Calculated properties

rutile (TiO2), Tc substitutional on Ti (TcTi), charge +1, spin 1, about C2 symmetry, nucleus: Ti with 6 O at 1.88 to 2.03 Å, 3.01 Å from the atom with the most spin, mean of 2 alike
functional: r2SCAN on HSE06 geometries
remark: not checked against measurements
C_Q(⁴⁷Ti): -17.5 MHz